Formula & Space group & Case & Method & Result \\
\hline
WBa₂O₅ & Pnma, #62 & - & r²SCAN & phonon thermal conductivity κph in the direction where it is highest, from the Boltzmann equation with r2SCAN at 300 K 2.27 W/mK \\
Ag₂Te₁₇ & C2, #5 & temperature: 300 & r2SCAN+rVV10 & phonon thermal conductivity κph in the direction where it is highest, from the Boltzmann equation with r2SCAN at 300 K 0.69 W/mK; direction-averaged phonon thermal conductivity of the isotopically pure crystal at 300 K from the Boltzmann transport equation with r2SCAN 0.54 W/mK; four-phonon scattering fraction for heat-carrying modes at 300 K from the Boltzmann transport equation with r2SCAN 16.5 %; phonon mean-free-path at a normalised accumulated thermal conductivity of 0.5 at 300 K (Peierls–Boltzmann equation, r²SCAN) 13.5 nm; a-axis lattice thermal conductivity at 300 K (r2SCAN, phonon BTE) 0.47 W/mK; lattice thermal cond. κ_latt ∥ b (T = 300 K, r2SCAN, Boltzmann eq.) 0.44 W/mK \\
ZnCo₂O₄ (zinc cobaltite) & P2/m, #10 & - & r²SCAN & phonon thermal conductivity κph in the direction where it is highest, from the Boltzmann equation with r2SCAN at 300 K 17.05 W/mK; ratio of lattice thermal conductivity to coefficient of linear thermal expansion at 300 K (r2SCAN) 1.06 MW/m \\
ZrCuSiAs-type ZnLaAsO & - & temperature: 300 & r²SCAN & phonon thermal conductivity κph in the direction where it is highest, from the Boltzmann equation with r2SCAN at 300 K 7.35 W/mK; direction-averaged phonon thermal conductivity of the isotopically pure crystal at 300 K from the Boltzmann transport equation with r2SCAN 5.96 W/mK; four-phonon scattering fraction for heat-carrying modes at 300 K from the Boltzmann transport equation with r2SCAN 6.8 %; phonon mean-free-path at a normalised accumulated thermal conductivity of 0.5 at 300 K (Peierls–Boltzmann equation, r²SCAN) 19.9 nm; a-axis lattice thermal conductivity at 300 K (r2SCAN, phonon BTE) 7.35 W/mK; lattice thermal cond. κ_latt ∥ b (T = 300 K, r2SCAN, Boltzmann eq.) 7.35 W/mK \\